Relaxed structures from a DFT study of a regular O atom near the interface of SiO2 on Si0.75Ge0.25(001) strained to Si

They can include metastable forms and reference structures, such as a clean host or a free molecule. Learned potentials proposed many of the starting structures, and made any amorphous part.

A reaction's end (Ge20H7O69Si113, charge +1), relaxed in r2SCAN:
209
Lattice="10.8886 0 0 0 10.8886 0 0.5327 0.1803 30.2467" pbc="T T T"
O 2.835 8.205 0.139
O 8.382 2.716 0.235
Si 7.06 1.858 0.55
Si 4.337 4.178 0.605
Si 1.657 7.126 0.568
Si 3.953 9.325 0.628
Si 1.292 1.267 0.692
Si 7.448 7.358 0.732
Si 9.153 9.056 0.703
Si 9.497 3.813 0.837
H 7.407 0.674 1.561
Si 2.775 5.442 1.84
Si 5.592 8.185 1.935
Si 2.831 0.032 1.96
Si 8.343 5.533 1.959
Si 0.107 8.206 1.96
Si 5.613 2.881 2.063
Si 0.077 2.606 2.163
Si 8.438 10.643 2.293
Si 4.232 1.381 3.308
Si 1.518 4.063 3.323
Si 4.205 6.766 3.253
Si 1.482 9.551 3.342
Si 7.029 4.168 3.397
Si 9.728 6.795 3.378
Si 9.652 1.31 3.544
Si 6.846 9.451 3.488
Si 2.902 2.749 4.706
Ge 5.539 5.443 4.744
Si 2.879 8.164 4.653
Si 8.308 2.753 4.792
Ge 0.16 5.397 4.767
Si 8.33 8.127 4.762
Ge 5.527 10.906 4.798
Ge 0.145 10.808 4.854
Ge 1.549 6.829 6.136
Si 4.159 9.494 6.142
Ge 1.539 1.394 6.156
Ge 6.941 1.401 6.191
Si 4.205 4.069 6.16
Si 9.673 4.054 6.186
Ge 6.948 6.806 6.178
Si 9.625 9.47 6.207
Si 2.881 5.439 7.544
Si 8.315 5.408 7.545
Si 11.02 8.146 7.544
Si 5.55 8.189 7.535
Si 2.855 10.865 7.54
Si 0.139 2.72 7.562
Si 5.557 2.751 7.56
Si 8.305 10.878 7.559
Si 4.193 1.374 8.88
Si 9.652 1.363 8.925
Si 1.524 4.065 8.9
Si 6.958 4.068 8.919
Si 4.214 6.823 8.917
Si 9.662 6.784 8.891
Si 1.49 9.508 8.9
Si 6.923 9.529 8.903
Si 8.303 8.156 10.227
Si 2.89 2.734 10.278
Si 8.311 2.734 10.306
Ge 5.582 5.434 10.301
Ge 11.014 5.397 10.281
Si 2.861 8.192 10.285
Ge 5.533 10.905 10.279
Ge 11.006 10.854 10.306
Ge 1.542 1.369 11.69
Ge 6.898 1.409 11.714
Si 4.225 4.064 11.702
Si 9.664 4.059 11.715
Ge 1.522 6.787 11.684
Ge 6.985 6.828 11.707
Si 9.602 9.467 11.653
Si 4.173 9.562 11.692
Si 10.943 8.099 13.015
Si 5.564 8.232 13.008
Si 8.229 10.817 12.995
Si 11.047 2.715 13.059
Si 2.918 5.428 13.078
Si 8.343 5.428 13.106
Si 2.867 10.901 13.143
Si 5.544 2.78 13.17
Si 9.61 1.285 14.256
Si 1.425 9.427 14.322
Si 1.561 4.056 14.42
Si 4.274 6.883 14.382
Si 6.886 9.525 14.439
Si 6.982 4.134 14.514
Si 9.654 6.798 14.509
Si 4.191 1.418 14.569
Si 10.903 10.751 15.591
Si 8.381 2.65 15.708
Si 2.811 8.157 15.709
Ge 11.097 5.411 15.829
Si 8.28 8.219 15.813
Ge 5.775 5.741 15.853
Ge 5.585 10.918 15.913
Si 3.032 2.972 15.955
O 1.08 0.899 16.285
Si 10.082 3.616 16.99
Si 4.213 4.603 17.094
Si 1.82 6.577 17.135
Si 3.958 9.618 17.099
Si 9.426 9.759 17.105
Si 7.305 1.163 17.161
Si 0.816 2.003 17.444
O 2.324 2.621 17.453
Ge 6.943 7.187 17.507
O 3.033 5.607 17.658
O 8.374 10.906 17.656
H 3.024 10.546 17.795
H 9.649 3.984 18.35
O 5.024 3.982 18.36
O 10.001 8.972 18.425
O 6.811 2.016 18.46
O 1.112 7.221 18.451
Si 5.344 8.579 18.617
O 11.202 1.191 18.752
Si 6.329 3.414 19.119
O 7.555 4.484 19.156
O 9.597 6.424 19.196
Si 10.638 7.68 19.181
Si 8.015 6.038 19.383
O 5.936 9.875 19.458
O 4.762 7.547 19.762
Si 10.919 1.249 20.34
O 5.855 3.124 20.621
O 9.328 1.198 20.704
O 11.039 8.151 20.675
O 0.668 2.629 20.852
O 4.638 0.813 21.018
O 7.741 6.356 20.966
Si 5.635 10.434 20.956
O 0.698 10.798 20.978
O 3.256 3.006 21.218
Si 4.559 7.693 21.369
Si 4.707 2.37 21.463
O 1.577 4.996 21.601
Si 10.926 9.461 21.618
O 7.032 10.927 21.579
O 3.03 7.298 21.715
Si 8.591 0.283 21.832
Si 1.772 3.375 21.757
O 4.932 9.221 21.78
O 9.345 9.74 21.869
O 5.511 6.693 22.201
Si 7.01 6.134 22.4
Si 2.315 6.097 22.527
O 6.991 4.574 22.858
O 5.186 2.564 23.003
O 0.771 9.187 23.024
O 8.742 1.011 23.264
O 1.501 2.847 23.259
O 3.459 5.266 23.321
O 1.327 6.705 23.647
O 7.697 6.986 23.598
Si 6.195 3.534 23.821
H 1.981 3.237 23.996
Si 0.654 8.071 24.179
O 10.012 7.751 24.504
Si 8.075 1.238 24.706
O 7.19 2.592 24.679
O 5.342 4.416 24.885
Si 3.908 5.148 24.855
Si 8.567 7.238 24.933
O 7.169 10.824 25.104
O 2.753 4.211 25.519
O 3.998 6.603 25.544
O 1.352 8.613 25.518
O 9.284 1.451 25.763
O 8.694 5.838 25.762
O 7.938 8.391 25.897
O 5.415 8.857 25.904
Si 6.86 9.582 26.102
H 2.776 10.64 26.072
O 0.72 2.732 26.35
Si 4.518 7.698 26.615
Si 2.121 9.463 26.65
Si 1.99 3.616 26.806
Si 10.133 2.265 26.857
O 9.337 3.635 27.236
Si 8.932 5.21 27.23
O 3.248 8.455 27.282
O 3.034 2.674 27.603
O 5.226 4.189 27.639
O 6.887 10.228 27.606
O 1.574 4.862 27.741
O 5.389 6.876 27.723
O 1.066 9.968 27.78
O 5.279 1.471 27.936
O 10.116 6.065 27.971
O 10.355 1.234 28.102
O 7.558 5.351 28.067
Si 4.502 2.859 28.233
Si 5.973 5.482 28.298
Si 6.11 0.278 28.654
Si 0.559 5.582 28.762
Si 11.009 10.801 28.786
O 9.875 9.802 29.407
O 1.371 6.783 29.484
H 7.698 7.304 29.546
O 7.205 1.067 29.581
O 5.143 10.243 29.563
O 4.415 3.139 29.835
O 10.966 4.487 29.85
O 5.704 5.422 29.909
H 2.349 2.39 29.952
O 0.943 0.342 30.111

A reaction's end (Ge20H7O69Si113, charge +1), relaxed in r2SCAN:
209
Lattice="10.8886 0 0 0 10.8886 0 0.5327 0.1803 30.2467" pbc="T T T"
O 2.82 8.243 0.13
O 8.33 2.752 0.224
Si 7.512 1.402 0.559
Si 4.352 4.198 0.615
Si 1.655 7.149 0.559
Si 3.951 9.347 0.626
Si 1.297 1.308 0.702
Si 7.452 7.401 0.734
Si 9.175 9.091 0.73
Si 9.473 3.822 0.83
H 6.145 1.982 1.201
Si 2.772 5.468 1.831
Si 8.333 5.558 1.943
Si 5.58 8.213 1.928
Si 2.825 0.06 1.966
Si 0.112 8.22 1.962
Si 8.35 10.823 2.12
Si 0.055 2.628 2.17
Si 5.486 2.978 2.264
Si 4.2 6.792 3.248
Si 1.489 4.103 3.317
Si 1.478 9.571 3.345
Si 4.149 1.403 3.397
Si 7.065 4.197 3.427
Si 9.705 6.831 3.371
Si 6.827 9.571 3.397
Si 9.632 1.308 3.526
Si 2.832 2.796 4.749
Ge 5.522 5.466 4.746
Si 2.872 8.185 4.655
Si 8.294 8.215 4.7
Ge 5.511 0.041 4.809
Si 8.322 2.758 4.805
Ge 0.132 5.435 4.766
Ge 0.127 10.83 4.845
Ge 1.536 6.852 6.135
Ge 6.946 6.864 6.143
Si 4.149 9.511 6.148
Ge 1.496 1.408 6.177
Ge 6.929 1.425 6.196
Si 4.187 4.095 6.17
Si 9.666 4.079 6.192
Si 9.605 9.492 6.193
Si 8.299 5.448 7.525
Si 5.539 8.207 7.534
Si 11.001 8.168 7.535
Si 2.84 10.886 7.54
Si 11.004 2.742 7.58
Si 5.543 2.773 7.562
Si 2.866 5.466 7.551
Si 8.293 10.897 7.557
Si 4.181 1.392 8.88
Si 9.631 1.381 8.933
Si 1.514 4.083 8.904
Si 6.945 4.101 8.907
Si 4.203 6.844 8.92
Si 9.651 6.804 8.886
Si 1.472 9.527 8.895
Si 6.914 9.545 8.902
Si 8.294 8.172 10.227
Si 2.88 2.749 10.281
Si 8.292 2.759 10.302
Ge 11 5.415 10.279
Ge 5.569 5.451 10.302
Si 2.846 8.213 10.282
Ge 5.522 10.92 10.277
Ge 10.993 10.871 10.307
Ge 1.532 1.381 11.69
Ge 6.886 1.426 11.711
Si 4.217 4.077 11.704
Si 9.653 4.072 11.712
Ge 1.511 6.802 11.68
Ge 6.977 6.841 11.706
Si 9.593 9.481 11.655
Si 4.163 9.576 11.69
Si 10.934 8.11 13.015
Si 5.554 8.244 13.004
Si 8.219 10.832 12.993
Si 11.035 2.726 13.057
Si 2.908 5.441 13.076
Si 8.333 5.438 13.105
Si 2.857 10.912 13.143
Si 5.534 2.79 13.172
Si 9.602 1.294 14.258
Si 1.419 9.435 14.321
Si 1.553 4.063 14.415
Si 4.267 6.892 14.378
Si 6.878 9.534 14.436
Si 6.976 4.14 14.513
Si 9.647 6.805 14.508
Si 4.183 1.424 14.569
Si 10.896 10.757 15.591
Si 8.373 2.656 15.713
Si 2.806 8.165 15.706
Ge 11.088 5.414 15.827
Ge 5.768 5.746 15.847
Si 8.274 8.226 15.808
Ge 5.577 10.92 15.913
Si 3.025 2.979 15.95
O 1.077 0.902 16.284
Si 10.079 3.617 16.993
Si 4.207 4.607 17.088
Si 1.815 6.581 17.126
Si 3.956 9.616 17.106
Si 9.421 9.761 17.105
Si 7.296 1.163 17.16
Si 0.814 2.004 17.446
O 2.32 2.627 17.449
Ge 6.94 7.184 17.498
O 3.028 5.612 17.652
O 8.369 10.909 17.655
H 3.023 10.542 17.806
O 5.014 3.98 18.354
H 9.653 3.983 18.355
O 1.109 7.226 18.44
O 9.993 8.972 18.426
O 6.795 2.007 18.462
Si 5.345 8.567 18.619
O 11.213 1.189 18.755
Si 6.316 3.409 19.114
O 7.547 4.474 19.138
O 9.595 6.417 19.177
Si 10.633 7.674 19.172
Si 8.014 6.025 19.367
O 5.946 9.857 19.462
O 4.768 7.53 19.762
Si 10.926 1.227 20.343
O 5.843 3.125 20.617
O 9.334 1.167 20.697
O 11.038 8.13 20.669
O 0.669 2.603 20.876
O 4.656 0.795 21.019
O 7.747 6.331 20.952
Si 5.646 10.412 20.961
O 0.706 10.773 20.974
O 3.256 2.969 21.248
Si 4.572 7.668 21.37
Si 4.716 2.349 21.471
O 1.587 4.966 21.626
Si 10.938 9.436 21.618
O 7.043 10.897 21.589
O 3.049 7.261 21.723
Si 8.603 0.257 21.833
Si 1.773 3.344 21.783
O 4.938 9.198 21.782
O 9.359 9.715 21.879
O 5.529 6.67 22.2
Si 7.027 6.106 22.39
Si 2.34 6.063 22.545
O 7.006 4.549 22.856
O 5.214 2.533 23.006
O 0.793 9.155 23.017
O 8.767 0.994 23.258
O 1.496 2.82 23.286
O 3.48 5.224 23.337
O 7.732 6.959 23.575
O 1.366 6.682 23.67
Si 6.221 3.505 23.825
H 1.978 3.204 24.025
Si 0.684 8.049 24.183
O 10.045 7.715 24.503
Si 8.109 1.215 24.705
O 7.221 2.567 24.682
O 5.367 4.378 24.896
Si 3.93 5.102 24.871
Si 8.596 7.201 24.915
O 7.204 10.798 25.1
O 2.782 4.164 25.545
O 1.376 8.609 25.517
O 4.011 6.554 25.566
O 8.707 5.798 25.742
O 9.328 1.432 25.752
O 5.438 8.802 25.84
O 7.963 8.353 25.873
H 2.827 10.624 26.045
Si 6.876 9.534 26.064
O 0.774 2.683 26.408
Si 4.55 7.668 26.604
Si 2.166 9.457 26.637
Si 10.162 2.239 26.865
Si 2.051 3.567 26.85
O 9.366 3.612 27.225
Si 8.969 5.19 27.214
O 3.291 8.446 27.27
O 3.122 2.636 27.63
O 6.87 10.138 27.578
O 5.282 4.186 27.663
O 5.431 6.868 27.724
O 1.641 4.807 27.799
O 1.124 9.984 27.77
O 10.181 6.042 27.91
O 5.41 1.481 27.974
O 10.344 1.204 28.114
O 7.613 5.361 28.079
Si 4.59 2.844 28.263
Si 6.028 5.483 28.314
Si 6.18 0.224 28.647
Si 0.592 5.567 28.756
Si 11.053 10.787 28.783
O 9.945 9.769 29.411
O 7.382 0.883 29.531
O 1.384 6.784 29.474
H 7.704 7.352 29.545
O 5.16 10.263 29.571
O 4.5 3.119 29.869
O 10.946 4.503 29.85
O 5.747 5.425 29.928
H 2.372 2.453 29.99
O 0.984 0.378 30.091

A reaction's end (Ge20H7O69Si113, charge +1), relaxed in r2SCAN:
209
Lattice="10.8886 0 0 0 10.8886 0 0.5327 0.1803 30.2467" pbc="T T T"
O 2.81 8.169 0.148
O 8.328 2.694 0.265
Si 4.461 4.054 0.644
Si 1.653 7.073 0.594
Si 3.925 9.287 0.626
Si 1.341 1.322 0.736
Si 7.48 7.373 0.728
Si 9.195 9.087 0.719
Si 9.465 3.783 0.829
Si 7.282 1.619 0.925
Si 2.808 5.352 1.808
Si 5.593 8.179 1.914
Si 2.847 0.029 1.978
Si 8.344 5.531 1.959
Si 0.124 8.193 1.981
Si 8.295 10.784 2.083
Si 0.045 2.6 2.181
Si 5.706 2.806 2.183
Si 4.204 6.745 3.225
Si 1.501 4.056 3.325
Si 4.216 1.386 3.363
Si 9.711 6.808 3.383
Si 6.835 9.524 3.41
Si 1.483 9.553 3.352
Si 9.591 1.277 3.504
Si 7.041 4.207 3.455
Si 2.878 8.152 4.642
Si 2.871 2.754 4.727
Si 8.299 8.181 4.715
Si 8.32 2.756 4.8
Ge 0.15 5.409 4.764
Ge 5.529 5.472 4.765
Ge 0.115 10.822 4.832
Ge 5.521 10.898 4.809
Ge 1.546 6.83 6.133
Si 4.156 9.481 6.141
Ge 1.51 1.391 6.156
Ge 6.938 1.407 6.189
Si 4.194 4.076 6.163
Si 9.677 4.057 6.191
Ge 6.947 6.851 6.164
Si 9.612 9.476 6.192
Si 2.875 5.444 7.549
Si 8.306 5.426 7.525
Si 5.546 8.198 7.545
Si 11.009 8.151 7.531
Si 2.841 10.862 7.527
Si 0.133 2.724 7.573
Si 5.55 2.754 7.557
Si 8.301 10.884 7.555
Si 4.182 1.374 8.869
Si 9.643 1.368 8.927
Si 1.52 4.069 8.904
Si 6.952 4.081 8.906
Si 4.208 6.827 8.92
Si 9.656 6.789 8.883
Si 1.479 9.51 8.892
Si 6.919 9.539 8.905
Si 8.299 8.16 10.223
Si 2.886 2.735 10.275
Si 8.302 2.745 10.3
Ge 5.577 5.436 10.299
Ge 11.006 5.403 10.277
Si 2.851 8.198 10.281
Ge 5.524 10.912 10.276
Ge 11 10.857 10.303
Si 9.597 9.47 11.65
Ge 1.537 1.37 11.686
Ge 6.89 1.417 11.709
Si 4.221 4.064 11.699
Si 9.658 4.063 11.711
Ge 1.514 6.792 11.681
Ge 6.981 6.831 11.703
Si 4.167 9.566 11.688
Si 10.937 8.103 13.013
Si 5.559 8.235 13.002
Si 8.223 10.822 12.988
Si 11.042 2.717 13.054
Si 2.913 5.43 13.072
Si 8.338 5.431 13.103
Si 2.861 10.903 13.141
Si 5.538 2.783 13.169
Si 9.606 1.286 14.252
Si 1.42 9.43 14.319
Si 1.557 4.056 14.414
Si 4.271 6.884 14.375
Si 6.881 9.528 14.435
Si 6.979 4.135 14.509
Si 9.649 6.8 14.506
Si 4.186 1.419 14.567
Si 10.898 10.752 15.59
Si 8.377 2.651 15.703
Si 2.808 8.158 15.7
Ge 11.093 5.411 15.822
Ge 5.772 5.74 15.848
Si 8.274 8.222 15.809
Ge 5.581 10.919 15.911
Si 3.029 2.974 15.952
O 1.073 0.898 16.29
Si 10.075 3.62 16.985
Si 4.211 4.603 17.091
Si 1.818 6.576 17.123
Si 3.952 9.616 17.093
Si 9.421 9.76 17.104
Si 7.302 1.165 17.157
Si 0.81 2.009 17.443
O 2.318 2.625 17.45
Ge 6.937 7.186 17.503
O 3.03 5.607 17.654
O 8.37 10.907 17.657
H 3.019 10.541 17.794
H 9.639 3.986 18.344
O 5.02 3.985 18.362
O 1.11 7.223 18.437
O 9.996 8.974 18.427
O 6.81 2.02 18.458
Si 5.332 8.57 18.611
O 11.202 1.207 18.759
Si 6.324 3.416 19.118
O 7.548 4.488 19.168
O 9.596 6.421 19.186
Si 10.637 7.676 19.169
Si 8.014 6.042 19.38
O 5.923 9.863 19.46
O 4.746 7.537 19.757
Si 10.919 1.238 20.345
O 5.853 3.116 20.62
O 9.329 1.175 20.709
O 11.046 8.135 20.666
O 0.664 2.607 20.892
O 4.65 0.798 21.043
O 7.754 6.37 20.967
Si 5.634 10.411 20.962
O 0.705 10.782 20.966
O 3.26 2.98 21.241
Si 4.554 7.672 21.364
Si 4.718 2.357 21.473
O 1.587 4.969 21.626
Si 10.941 9.444 21.608
O 7.039 10.883 21.582
O 3.03 7.274 21.726
Si 8.595 0.252 21.832
Si 1.778 3.349 21.783
O 4.929 9.197 21.785
O 9.362 9.717 21.876
O 5.508 6.664 22.186
Si 7.016 6.136 22.394
Si 2.321 6.075 22.545
O 7.022 4.575 22.853
O 5.21 2.565 23.009
O 0.802 9.171 23.007
O 8.733 0.976 23.266
O 1.52 2.829 23.292
O 3.463 5.256 23.355
O 7.67 7.004 23.605
O 1.325 6.684 23.659
Si 6.225 3.537 23.817
H 2.024 3.209 24.018
Si 0.659 8.062 24.165
O 10.006 7.764 24.461
Si 8.1 1.239 24.713
O 7.216 2.592 24.681
O 5.383 4.424 24.885
Si 3.951 5.157 24.877
Si 8.575 7.243 24.919
O 7.199 10.839 25.18
O 4.072 6.624 25.543
O 1.345 8.596 25.512
O 2.824 4.214 25.584
O 9.335 1.465 25.733
O 8.712 5.84 25.735
O 7.976 8.389 25.92
O 5.461 8.891 26.044
H 2.828 10.595 26.01
Si 6.925 9.588 26.168
O 0.757 2.74 26.364
Si 2.135 9.455 26.62
Si 4.536 7.696 26.664
Si 10.158 2.277 26.846
Si 2.008 3.637 26.843
O 9.351 3.643 27.204
Si 8.938 5.214 27.206
O 3.236 8.437 27.283
O 5.221 4.169 27.623
O 3.02 2.693 27.698
O 1.092 10.018 27.725
O 7.008 10.249 27.694
O 5.261 1.396 27.805
O 1.569 4.884 27.755
O 5.36 6.849 27.788
O 7.553 5.343 28.023
O 10.107 6.075 27.957
O 10.34 1.245 28.091
Si 4.539 2.813 28.182
Si 5.982 5.451 28.311
Si 6.018 0.212 28.615
Si 0.529 5.575 28.774
Si 11.068 10.844 28.767
O 9.975 9.83 29.423
O 1.327 6.765 29.519
H 7.724 7.302 29.543
O 5.061 10.167 29.486
O 6.794 1.272 29.771
O 4.735 2.928 29.817
O 10.911 4.449 29.815
H 6.043 1.952 29.876
O 5.746 5.332 29.919
O 1.081 0.459 30.002
H 2.494 2.536 30.141

A reaction's end (Ge20H7O69Si113, charge +1), relaxed in HSE06:
209
Lattice="10.8886 0 0 0 10.8886 0 0.5327 0.1803 30.2467" pbc="T T T"
O 2.843 8.199 0.167
O 8.38 2.708 0.274
Si 7.064 1.844 0.58
Si 4.349 4.184 0.613
Si 1.667 7.119 0.59
Si 3.959 9.319 0.649
Si 1.298 1.26 0.7
Si 9.168 9.056 0.721
Si 7.46 7.357 0.762
Si 9.494 3.809 0.865
H 7.387 0.649 1.589
Si 2.792 5.444 1.858
Si 2.827 0.022 1.975
Si 8.343 5.53 1.986
Si 0.114 8.199 1.976
Si 5.599 8.183 1.954
Si 5.609 2.877 2.075
Si 0.086 2.6 2.172
Si 8.444 10.64 2.31
Si 4.228 1.378 3.317
Si 1.527 4.059 3.329
Si 4.211 6.769 3.268
Si 7.025 4.164 3.41
Si 9.731 6.794 3.392
Si 1.483 9.546 3.356
Si 6.853 9.447 3.503
Si 9.656 1.313 3.554
Si 2.905 2.747 4.714
Si 2.883 8.163 4.663
Si 8.309 2.754 4.798
Ge 0.166 5.393 4.772
Ge 5.539 5.441 4.756
Si 8.333 8.124 4.772
Ge 5.528 10.905 4.803
Ge 0.144 10.806 4.862
Ge 1.553 6.825 6.142
Si 4.161 9.493 6.147
Ge 1.54 1.392 6.162
Ge 6.943 1.399 6.196
Si 4.204 4.065 6.168
Si 9.675 4.052 6.189
Ge 6.95 6.804 6.187
Si 9.625 9.467 6.215
Si 2.883 5.436 7.549
Si 8.318 5.403 7.547
Si 0.132 8.143 7.545
Si 5.551 8.19 7.538
Si 2.857 10.862 7.542
Si 0.138 2.719 7.564
Si 5.558 2.75 7.562
Si 8.306 10.876 7.561
Si 4.194 1.373 8.877
Si 9.651 1.363 8.924
Si 1.524 4.063 8.898
Si 6.96 4.065 8.917
Si 4.214 6.823 8.916
Si 9.662 6.783 8.889
Si 1.491 9.504 8.896
Si 6.924 9.527 8.902
Si 8.303 8.154 10.221
Si 2.89 2.732 10.271
Si 8.31 2.731 10.302
Ge 5.583 5.432 10.295
Ge 11.014 5.398 10.277
Si 2.859 8.191 10.281
Ge 5.534 10.904 10.275
Ge 11.006 10.852 10.299
Si 9.601 9.465 11.644
Ge 1.542 1.366 11.681
Ge 6.897 1.408 11.713
Si 4.224 4.062 11.692
Si 9.662 4.058 11.705
Ge 1.521 6.787 11.682
Ge 6.984 6.828 11.7
Si 4.169 9.562 11.684
Si 11.044 2.714 13.043
Si 10.94 8.103 13.008
Si 5.558 8.232 12.994
Si 8.23 10.81 12.986
Si 2.92 5.424 13.068
Si 8.34 5.425 13.094
Si 2.865 10.898 13.135
Si 5.538 2.78 13.161
Si 9.612 1.284 14.239
Si 1.424 9.43 14.314
Si 1.558 4.051 14.399
Si 4.271 6.883 14.367
Si 6.879 9.521 14.423
Si 6.977 4.134 14.496
Si 9.645 6.8 14.492
Si 4.184 1.417 14.557
Si 10.897 10.752 15.578
Si 8.377 2.647 15.678
Si 2.81 8.155 15.695
Ge 11.094 5.411 15.797
Ge 5.774 5.744 15.837
Si 8.263 8.211 15.796
Si 3.019 2.97 15.938
Ge 5.582 10.915 15.895
O 1.063 0.885 16.3
Si 10.073 3.621 16.954
Si 7.302 1.166 17.135
Si 4.205 4.6 17.07
Si 1.814 6.572 17.113
Si 3.959 9.613 17.085
Si 9.411 9.754 17.074
Si 0.802 2.011 17.434
O 2.309 2.624 17.429
Ge 6.934 7.183 17.502
O 3.026 5.603 17.631
O 8.369 10.906 17.623
H 3.024 10.541 17.774
O 5.025 3.982 18.329
H 9.625 4.003 18.304
O 6.811 2.027 18.427
O 1.096 7.212 18.421
O 9.991 8.96 18.384
Si 5.336 8.579 18.614
O 11.185 1.239 18.759
Si 6.321 3.414 19.096
O 7.545 4.484 19.149
O 9.588 6.428 19.192
Si 10.629 7.681 19.154
Si 8.012 6.032 19.382
O 5.922 9.875 19.453
O 4.757 7.553 19.762
Si 10.908 1.271 20.346
O 5.834 3.118 20.59
O 11.04 8.173 20.636
O 9.322 1.215 20.718
O 0.657 2.641 20.878
Si 5.628 10.435 20.948
O 4.632 0.811 21.01
O 7.744 6.34 20.965
O 0.689 10.813 20.961
O 3.245 3 21.223
Si 4.698 2.366 21.448
Si 4.563 7.698 21.368
O 1.581 4.997 21.623
Si 10.92 9.472 21.588
O 7.028 10.924 21.562
O 3.041 7.293 21.718
Si 8.583 0.281 21.826
Si 1.77 3.378 21.773
O 4.927 9.226 21.776
O 9.341 9.742 21.837
O 5.528 6.713 22.2
Si 7.017 6.135 22.401
Si 2.319 6.105 22.538
O 6.972 4.58 22.863
O 5.189 2.559 22.981
O 0.759 9.193 22.993
O 8.73 0.978 23.27
O 1.508 2.848 23.273
O 3.457 5.279 23.338
O 1.329 6.728 23.645
O 7.719 6.976 23.597
Si 6.184 3.526 23.813
H 1.969 3.251 24.012
Si 0.654 8.096 24.164
O 10.019 7.775 24.508
Si 8.072 1.236 24.708
O 7.186 2.585 24.659
O 5.32 4.38 24.887
Si 3.906 5.144 24.867
Si 8.579 7.248 24.933
O 7.169 10.834 25.138
O 2.736 4.234 25.536
O 1.361 8.661 25.486
O 4.03 6.595 25.553
O 9.288 1.474 25.749
O 8.722 5.856 25.769
O 7.936 8.397 25.89
O 5.419 8.858 25.936
Si 6.863 9.585 26.122
H 2.795 10.656 26.104
O 0.728 2.73 26.374
Si 4.52 7.693 26.63
Si 2.122 9.472 26.648
Si 1.997 3.617 26.823
Si 10.133 2.268 26.858
O 9.342 3.641 27.235
Si 8.947 5.218 27.232
O 3.233 8.441 27.27
O 3.059 2.68 27.598
O 6.888 10.224 27.629
O 5.259 4.181 27.654
O 5.377 6.869 27.746
O 1.581 4.84 27.783
O 1.058 9.962 27.775
O 5.288 1.471 27.973
O 10.134 6.059 27.98
O 10.34 1.218 28.089
O 7.57 5.374 28.061
Si 4.517 2.864 28.246
Si 5.989 5.483 28.31
Si 6.116 0.273 28.681
Si 0.564 5.573 28.787
Si 11.009 10.799 28.783
O 9.888 9.802 29.429
O 1.38 6.766 29.513
O 7.21 1.055 29.612
H 7.715 7.295 29.578
O 5.152 10.24 29.59
O 4.408 3.16 29.842
O 10.949 4.494 29.877
O 5.73 5.415 29.92
H 2.384 2.387 29.983
O 0.953 0.359 30.091
